Computed values

compound; symmetry; case; method; remark; result
SiCl(CH3)2(OCH3) + CH3OH → SiCl(CH3)(OCH3)2 + CH4 (gas-phase protonolysis); -; -; ωB97M-V//ωB97X-D3(BJ); -; "enthalpy of reaction at 298 K -114.1 kJ mol⁻¹; ΔG of reaction at 100 °C and 1 bar -103.7 kJ mol⁻¹; ΔG of reaction at 200 °C and 1 bar -100.3 kJ mol⁻¹; ΔG of reaction at 300 °C and 1 bar -96.7 kJ mol⁻¹; ΔG of reaction at 400 °C and 1 bar -92.9 kJ mol⁻¹"
wurtzite polymorph of GaN with As substituting for 4.17 of every 100 anions; -; fully relaxed Ga48N46As2 supercell; r2SCAN+rVV10; not checked against measurements; "a-axis length 3.210 Å; lattice parameter c 5.227 Å"
product complex of the gas-phase reaction Ru(C2H5)Cp(CO)2 + Si(OH)3(Si(OH)3) → Ru(Si(OH)3)Cp(CO)2 + Si(OH)3(CH2CH3); -; "singlet; second reactant: a molecular model of an oxygen vacancy, which is an Si-Si bond; surface modeled: silica"; PW6B95-D3(BJ)//ωB97X-D3(BJ); not checked against measurements; enthalpy change from the free reactants at 298 K -200.5 kJ mol⁻¹
product complex for the gas-phase abstraction reaction MoF5 + SiCl3 → MoF4 + SiCl3F; -; 2S+1 = 3; PBE0-D3(BJ)//ωB97X-D3(BJ); not checked against measurements; enthalpy change from the free reactants at 298 K -266.3 kJ mol⁻¹
nickel monoaluminide (NiAl); No. 221; free-standing 0.72 nm thick (100) film, atomic layers: 5, termination: Al on both faces; DFT (r2SCAN); "magnetic here, unlike the bulk, perhaps spuriously; another spin state competes"; g(E_F), electronic density of states per atom at the Fermi level 0.467 states/(eV atom)
Co on Si's site near the interface of pseudomorphic Si0.75Ge0.25 on Si(001); -; 2.1 Å from the interface 1 plane, in Si0.75Ge0.25, coordinated to 4 Si; TASK; one site in one model; effective Hubbard correlation energy U of the defect at charge -1 0.43 eV
GaAs(110) (clean surface); -; "surface As atom (bonded to 3 Ga, and to W of the adsorbate; 0.2 Å below the adsorbate-free surface's top heavy atom) beside intact adsorbed WF6, adsorbed at an areal density of 0.74/nm²"; r2SCAN on r2SCAN+rVV10 geometries; -; "atoms-in-molecules (AIM) charge on As in the ground state -0.61 e; atoms-in-molecules (AIM) charge on As with the core vacancy present and its charge counted -0.71 e"
beta-Ga2O3; C2/m; Al on Ga's site next to Hf on Ga's site, charge +1, on the Ga site with 6 O at 1.94 to 2.07 Å, atom: Al with 6 O at 1.86 to 2.04 Å, part of the defect; PBEsol ΔSCF on r2SCAN geometries; such values missed their lab check, which had only other elements; Al 2p XPS chemical shift vs. Al on the Ga site (q = 0) 0.46 eV
a 3-atom Sn cluster on bare RuO2(110); -; lowest heaped or upright form; DFT-PBEsol; the slab's magnetism may be an artefact; "minimum intra-cluster Sn-Sn bond length 2.81 Å; shortest distance to a surface O atom 2.03 Å; overall charge state of the cluster from Bader charge analysis 1.59 e; sum of the Hirshfeld spin moments of the cluster atoms 0.0 μ_B; adhesion energy relative to the free cluster frozen in its supported geometry (positive = bound) 4.00 eV"
O-site N near the boundary between SiO2 and polar-face 4H-SiC; -; 0.9 Å into the amorphous SiO2 from interface 1, the Si face, (0001), of 4H-SiC against SiO2, at a site bonded to 2 Si, Fermi level at the VBM of 4H-SiC, against N2 molecules and O2 molecules; DFT (r2SCAN); "one site in one model; not checked against measurements"; "formation energy, charge state 0 5.24 eV; formation energy, charge state -1 5.94 eV"
amorphous ternary oxide containing indium and gallium in a mole ratio of 1 to 5; -; "H atom (neighbours Ga at 1.52 Å (which has 3 O); nearest O at 2.38 and 2.65 Å; H at 2.13 Å) at an O vacancy holding two H (charge 0; as two H on metals; the missing O was bonded to 3 Ga; nearest metals Ga at 1.9 Å, Ga at 1.9 Å, Ga at 2.1 Å, Ga at 3.1 Å and Ga at 3.6 Å)"; LAK on r2SCAN geometries; "such values missed their lab check, which had only other elements; a learned potential made the glass"; "NQCC C_Q for ²H 0.092 MHz; EFG asymmetry parameter η 0.10"
amorphous ternary oxide containing indium and zinc in a mole ratio of 1 to 3; -; "O atom (bonded to 1 In and 3 Zn; 2.69 Å from the defect) at an O vacancy holding one H (charge -1; as H on metal; the missing O was bonded to 2 In and 2 Zn; nearest metals Zn at 2.1 Å, In at 2.2 Å, In at 2.3 Å, Zn at 2.8 Å and Zn at 3.0 Å)"; DFT (r2SCAN); "such values missed their lab check; a learned potential made the glass; it may ionize in a larger cell; metals trap two of the electrons, and in HSE06 such forms are almost never as stable as charge +1"; "¹⁷O NMR quadrupolar coupling parameter C_Q -1.50 MHz; EFG asymmetry parameter η 0.69"
rock-salt magnesium oxide; -; nearest-neighbor Ga_Mg–Ga_Mg pair, charge -1, spin 1/2, about C2h symmetry, nucleus: O with 5 Mg at 2.01 to 2.15 Å and 1 Ga at 2.23 Å, 2.23 Å from the atom with the most spin, mean of 4 alike; r2SCAN on HSE06 geometries; this charge is never the stable one; "¹⁷O quadrupole coupling constant -0.49 MHz; Voronoi atomic spin population ρ 0.047 electrons"
aqueous cleavage of the Si-O bond of Si(C(CH3)3)(CH3)2-OSiH3 (a cluster model of a silylated oxide or low-k film) by F⁻; -; associative attack at 1 molar etchant, with 3 more water molecules included explicitly; ωB97M-V/C-PCM//B3LYP-D4; this method missed its lab check; "G_rel of the reactant complex (RC) at 25 °C, with the infinitely separated reactants set to zero 43.0 kJ mol⁻¹; ΔG_TS1 relative to the sum of the isolated reactants (Si–F bond making, T = 25 °C) 100.7 kJ mol⁻¹; G_rel of the intermediate (adduct, 25 °C, separated reactants as reference) 93.7 kJ mol⁻¹; ΔG(isolated reactants → transition state 2) for cleavage of the Si–O bond at 25 °C 104.3 kJ mol⁻¹; G_rel of the product complex (25 °C, reference: infinitely separated reactants) 58.9 kJ mol⁻¹"
amorphous InGaZnO_x (In/Ga/Zn molar ratio 1/4/1); -; Ga atom (bonded to 4 O at 1.82 to 1.88 Å) (the lower in coupling of 2 such), pristine, quenched model 8; r2SCAN with semicore states; "such values missed their lab check; a learned potential made the glass"; ⁷¹Ga quadrupole coupling C_Q (eQV_zz/h) 12.8 MHz
cubic Y2O3; Ia-3; N on O's site next to Si on Y's site, charge +2, C1 symmetry, local vibrational mode: the 2nd highest of 5; DFT (r2SCAN); -; "fractional contribution of the defect's silicon atom to the kinetic energy of the mode 0.41; modal KE fraction (O neighbour, 1.67 Å from defect Si) 0.40; modal KE fraction (O neighbour, 1.68 Å from defect Si) 0.10; fractional contribution of the defect's nitrogen atom to the kinetic energy of the mode 0.04; angle of the mode eigenvector to a ⟨110⟩ axis at the defect's silicon atom 20 deg"